Simulation summary

| compound | case | functional | remark | result |
|---|---|---|---|---|
| Al(111) (clean surface) | surface Al atom (bonded to 8 Al, and to O of the adsorbate; 0.1 Å above the adsorbate-free surface's top heavy atom; one of 2 alike) beside the adsorbed product of the step H2O → OH* + H* (H2O dissociates at a bond to H), areal coverage of 0.91 per square nanometer | r2SCAN ΔSCF on r2SCAN+rVV10 geometries | its lab check passed, but had no case like this; the product may have lower forms | E_B(Al 2p3/2) (E_F = 0, calibrated to one experimental line) 73.20 eV; Al 2p3/2 core-level shift with respect to the substrate line 0.54 eV; Al 2p3/2 CLS in the initial-state approximation, relative to the substrate peak 0.47 eV; screening component of the substrate-referenced aluminum 2p3/2 binding-energy shift 0.07 eV |
| AlN(10-10) (clean surface) | surface Al atom (bonded to 3 N, and to N of the adsorbate; level with the adsorbate-free surface's top heavy atom) beside intact adsorbed SiH3(NiPr2), areal coverage of 1.08 per square nanometer | PBEsol ΔSCF on r2SCAN+rVV10 geometries | its lab check passed, but had no case like this; its calibration, in a metal, may not carry over; at best metastable, as a reacted form is lower | Al 2p3/2 binding energy (referenced to the vacuum level of the adsorbate-free surface, calibrated to one measured line) 77.98 eV |
| α-Al2O3 with a hydroxylated (1-102) facet carrying terminal OH at 4.1 nm⁻² and bridged OH at 4.1 nm⁻² | surface Al atom (bonded to 5 O, and to S of the adsorbate; 1.6 Å below the adsorbate-free surface's top heavy atom) beside reacted H2S (split into SH (on Al) and H (on O)), areal coverage of 0.82 per square nanometer | HSE06 ΔSCF on r2SCAN+rVV10 geometries | its lab check passed, but had no case like this; its calibration, in a metal, may not carry over; other products may be lower | Al 2p3/2 binding energy (referenced to the vacuum level of the adsorbate-free surface, calibrated to one measured line) 79.12 eV |
| surface-hydroxylated m-HfO2(-111) (2.3 OH_t and 2.3 OH_br per nm²) | Al atom (bonded to H and 2 C, and to 2 O of the surface) of intact adsorbed AlHMe2, areal coverage of 0.76 per square nanometer | HSE06 ΔSCF on r2SCAN+rVV10 geometries | its lab check passed, but had no case like this; its calibration, in a metal, may not carry over; a bond of the surface opens | Al 2p3/2 binding energy (referenced to the vacuum level of the adsorbate-free surface, calibrated to one measured line) 78.13 eV |
| Cu2O(111) (clean surface) | Al atom (in CH3AlCl; bonded to C and Cl, and to 2 O of the surface) of reacted AlMe2Cl (split into CH3AlCl (on Cu and O) and CH3O (with O from the slab, with no bond to the surface)), areal coverage of 0.81 per square nanometer | PBEsol ΔSCF on r2SCAN+rVV10 geometries | its lab check passed, but had no case like this; another termination may be more stable; the surface is metastable, as it has a lower form; its calibration, in a metal, may not carry over; other products may be lower | Al 2p3/2 binding energy (referenced to the vacuum level of the adsorbate-free surface, calibrated to one measured line) 79.24 eV |
| hydroxylated rutile-phase SnO2(110) with 4.7 on-top OH and 4.7 bridging OH per square nanometre | Al atom (in C2H6Al; bonded to 2 C, and to 2 O of the surface) of the adsorbed product of the step O-H* + AlMe3 → O-AlMe2* + CH4, areal coverage of 0.78 per square nanometer | PBEsol ΔSCF on r2SCAN+rVV10 geometries | its lab check passed, but had no case like this; its calibration, in a metal, may not carry over; the product may have lower forms | Al 2p3/2 binding energy (referenced to the vacuum level of the adsorbate-free surface, calibrated to one measured line) 78.05 eV |
| F-terminated Si(100)-(2×1) (one F per dimer atom) | Al atom (bonded to 3 Cl, and to F of the surface) of intact adsorbed AlCl3, areal coverage of 0.85 per square nanometer | r2SCAN ΔSCF on r2SCAN+rVV10 geometries | its lab check passed, but had no case like this; its calibration, in a metal, may not carry over; at best metastable, as a reacted form is lower | Al 2p3/2 binding energy (referenced to the vacuum level of the adsorbate-free surface, calibrated to one measured line) 81.40 eV |
| bare Ta(110) | Al atom (in C2H5Al; bonded to 2 C, and to 3 Ta of the surface) of reacted AlMe2Cl (split into C2H5Al (on Ta), H (on Ta) and Cl (on Ta)), coverage 0.81 per nm² | r2SCAN ΔSCF on r2SCAN+rVV10 geometries | its lab check passed, but had no case like this; its calibration, in a metal, may not carry over; other products may be lower | E_B(Al 2p3/2) (E_F = 0, calibrated to one experimental line) 72.44 eV |